DFT results

[r2SCAN+rVV10] Cs2CuNbS4 (space group Fddd): electron effective mass for density of states calculations = 3.1 m_0, effective conduction band density of states (300 K) = 1.4e+20 per cm³, CB1–CB2 separation = 0.00 eV, m_h = 2.9 m_0, hole density-of-states effective mass = 7.7 m_0, N_v at 300 K = 5.4e+20 per cm³
[DFT-r2SCAN] Li6LaPd2 (space group P4/mmm): plasma frequency ω_p = 4.08 eV, √⟨v_F²⟩ = 5.77 ×10⁵ m/s, bulk resistivity × electron mean free path = 18.1 ×10⁻¹⁶ Ω m², lowest plasma frequency ω_p = 3.81 eV, largest intraband plasma frequency = 4.55 eV, resistivity × MFP along the best axis = 14.3 ×10⁻¹⁶ Ω m²
[DFT-r2SCAN] D022 TaNi3: CIELAB lightness L* = 80, a* value = 0.00, CIELAB b* = -3, CIE 1976 a,b chroma = 3
[r2SCAN+rVV10] 3R-Nb2CS2: ratio of absorption cross-section to particle volume for a small sphere suspended in water at wavelengths of 400 to 700 nm = 11 μm²/μm³, ratio of absorption cross-section to particle volume for a small sphere suspended in water at wavelengths of 700 to 1350 nm = 11 μm²/μm³
[r2SCAN+rVV10] Rb2BaCdBi2 (space group Pmc2_1): Bi 6s PDOS per atom integrated over occupied states = 1.8, Bi 6s-band center vs. VBM (occupied states) = -9.93 eV, Bi 6p PDOS per atom integrated over occupied states = 4.7, Bi 6p-band center vs. VBM (occupied states) = -1.18 eV
[DFT-r2SCAN] CuV2Se4 (space group Pm): EFG tensor eigenvalue V_zz for Cu = 1.00 ×10²¹ V/m², electric field gradient asymmetry η at the copper nucleus = 0.88, modulus of the copper nuclear quadrupole coupling e²Qq/h = 5.32 MHz, max. NQR freq. (Cu) = 2.99 MHz
[r2SCAN shifted to the HSE06 gap] CaHf(BO3)2 (space group R-3): static refractive index n(0) = 1.75, high-frequency relative permittivity = 3.08, real refractive index (589 nm) = 1.77, long-wavelength birefringence = 0.068, Δn(589 nm) = 0.071, Abbe number = 61
[DFT-HSE06] Y6GeSi2Te3 (space group C2/m): calculated electronic band gap = 0.00 eV
[DFT-r2SCAN] EuNiOSe (space group P4/nmm): calculated electronic band gap = 0.00 eV
[DFT-r2SCAN] ScZr2Ru (space group Immm): elastic modulus c44 = 58.9 GPa, elastic modulus c55 = 78.7 GPa, elastic modulus c66 = 45.0 GPa
[DFT-r2SCAN] Y5PtIn2 (space group Pbam): DOS at E_F = 0.75 per eV per atom
[r2SCAN+U] BaFe3(PO4)3 (space group Imma): EFG tensor eigenvalue V_zz for Ba = 12.4 ×10²¹ V/m², electric field gradient asymmetry η at the barium nucleus = 0.18, modulus of the barium nuclear quadrupole coupling e²Qq/h = 70.9 MHz, max. NQR freq. (Ba) = 35.7 MHz